Computed values

## amorphous InGaZnO4 with 6.9 OH per nm², band of the bend of OH bonded to Ga and In (one mode per cell) at the reacting site before the step O-H* + SiH3(NiPr2) → O-SiH3* + HNiPr2, 1.2 nm² cell
PBEsol results
remark: not checked against measurements; one small patch, and a learned potential made the glass
infrared band strength per cell for out-of-plane polarisation: 6.5 km/mol

## TiB2 (P6/mmm, #191), vacancy-mediated bismuth diffusion, Ti-site substitutional–vacancy pair, vacancy also on the Ti site
r2SCAN results
remark: not checked against measurements; an upper bound; activation energies built on it missed their lab check
barrier to migration parallel to the (001) plane: 5.58 eV
upper bound on the 3D migration barrier: 8.79 eV
E_saddle,max (solute hops) − E_min (solute–vacancy pair): 0.89 eV

## monoclinic HfO2 (P2_1/c, #14), barium–vacancy defect pair (Ba_Hf–v_O), O site with Hf coordination number 3 and average bond distance 2.08 Å, supercell moment 1 μB for charge -1, 0 μB for charge -2
DD-r²SCAN results
remark: the host also self-traps holes; such values missed their lab check
free-to-bound emission linewidth at 0 K (hole capture in charge state -2): 0.48 eV

## hydroxylated α-cristobalite SiO2(101) (single silanols, 4.9 OH/nm²), gain peak (mostly the symmetric C-H stretch of CH3 bonded to N) in the infrared difference spectrum (after less before, reacting groups only, field normal to the surface, 20 cm-1 line width) of the step Hf-O-H* + SiH(NMe2)3 → Hf-O-SiH(NMe2)2* + HNMe2 (earlier: HfCl4 binds at O-H and loses Cl as HCl, then H2O replaces the grafted group's Cl with OH, releasing HCl (three times)), 1.6 nm² surface cell
r²SCAN+rVV10 results
remark: not checked against measurements; the product may have lower forms
infrared intensity per cell of a single line as high as the gain peak: 62 km/mol

## monoclinic ZrO2 (P21/c), Bi on Zr's site, net spin 0 μB at charge +1 and 1 μB at charge 0
HISS results
remark: one charge is never the lowest (negative U); the host also self-traps holes; such values missed their lab check
vertical emission energy for radiative capture of a hole by the defect in charge state 0: 1.51 eV
vertical excitation energy from the VBM to the defect level, initial charge state +1: 4.00 eV

## wurtzite ZnO, substitutional platinum on the zinc site (Pt_Zn), defect charge -1, spin moment 1 μB, off-site Pt configuration, n_def = 1×10²⁰ cm⁻³, scattering by free carriers excluded
PBEsol (partly with r²SCAN force constants) + T-matrix and Boltzmann transport results
remark: the same calculation in r2SCAN missed its lab check on dopants that give free carriers; the defect's scattering is probably a little low; leaves out scattering by the defect's spin or reorientation; the longest shear waves are probably too slow
avg. phonon-defect relaxation rate 1/τ_def (f = 0.5 THz): 0.37 ns⁻¹
avg. phonon-defect relaxation rate 1/τ_def (f = 1 THz): 160 ns⁻¹

## vanadium at the Σ5 (310)[001] symmetric tilt grain boundary in fcc copper, on the Cu site under the strongest compression, 1 solute/0.81 nm²
r2SCAN results
remark: this method missed its lab check
energy of the segregated solute minus that of the solute on a substitutional site in bulk Cu: 0.37 eV

## the gas-phase dissociative electron attachment e⁻ + NbCl4(OiPr) → NbCl3(OiPr)⁻ + Cl
PBE0-D3(BJ)//ωB97X-D3(BJ) results
remark: not checked against measurements
thermodynamic energy threshold E_thr at 0 K: 1.43 eV

## Si(100)-(2×1), with one Cl on each dimer atom, one impact of a neutral 25 eV Kr atom, incident along the normal, aimed at a point 0.1 Å from the highest Si atom, on a line that passes 0.75 Å from Cl 1.9 Å above the top and 0.10 Å from Si at the top, slab at 0 K, depths below the host's highest atom, negative above it
r²SCAN molecular dynamics results
remark: one trajectory, not a mean
instantaneous penetration depth of the projectile at 56.4 fs: -2.46 Å
instantaneous penetration depth of the projectile at 73.4 fs: -1.91 Å
instantaneous penetration depth of the projectile at 122.7 fs: -0.72 Å
instantaneous penetration depth of the projectile at 248.4 fs: -1.14 Å
instantaneous penetration depth of the projectile at 371.4 fs: -2.86 Å
instantaneous penetration depth of the projectile at 449.4 fs: -4.09 Å

## ZB InP, magnesium–phosphorus defect pair (Mg_In–P_In), charge +1, Cs symmetry, atom: the defect's P, with 4 P as neighbours
r2SCAN results
remark: further local modes may be missing
on-site force constant along the stiffest axis (all other atoms fixed): 12.6 eV/Å²
middle eigenvalue of the on-site force-constant matrix with all other atoms held fixed: 11.6 eV/Å²
on-site IFC (softest axis, other atoms fixed): 11.4 eV/Å²

## gaseous MoCp(CO)2, name: dicarbonyl(cyclopentadienyl)molybdenum
r²SCAN-D4//ωB97X-D3(BJ) results
adiabatic electron affinity (AEA): 1.64 eV

## HfF4(100), reaction Hf(CF3COO)4* → Hf vacancy + Hf(CF3COO)4(g) at a top Hf atom (originally bonded to 6 F), 1.52 nm² cell
HSE06-D3(BJ)//r²SCAN+rVV10 results
remark: not checked against measurements; a state may be metastable
E_des(etch product): 3.88 eV